Computed values

compound & symmetry & case & functional & remark & result \\
\hline
arsenic(III) selenide & C2/m, No. 12 & sheet, layer number N = 1 & PBEsol+D3 & doubtful: it includes the strain energy of another functional's geometry & E_form 0.00 eV atom⁻¹ \\
Pt3Ag2 & I4/mmm & - & r2SCAN & - & calculated energy gap 0.00 eV \\
Sr6GeN2 & C2/m & (010) surface, 5.3 Å film & optB88-vdW & - & DOS within ~0.2 eV of E_F 0.487 states/eV per atom \\
HfZrSe10 & Amm2 & - & r2SCAN+D3(BJ)-ATM+SOC & - & energy relative to the composition-weighted average of ZrSe5 and HfSe5 in their Cmcm forms 0.070 meV per atom \\
RuCo2Pt2Al5 & Amm2, No. 38 & - & SOGGA & - & DOS within ~0.4 eV of E_F 0.382 states/eV per atom \\
CuGe & P6_3/mmc, No. 194 & neutral Cu-on-Ge antisite defect (Cu_Ge), 32-atom host supercell & HSEsol & - & DOS within ~0.4 eV of E_F 0.266 states/eV per atom \\
V5Pd & C2/m & (110) surface, 11.4 Å film & r2SCAN & - & WF 3.67 eV \\
Sr5Ga5Bi & P-6m2, No. 187 & In substituting for Bi (In_Bi), 1 out of 4 & r2SCAN & - & lattice constant a 5.791 Å; c 10.54 Å; ⟨d_NN⟩ (dopant site, 5-fold coordination) 3.367 Å; lattice volume change on a per-atom basis -0.321 % \\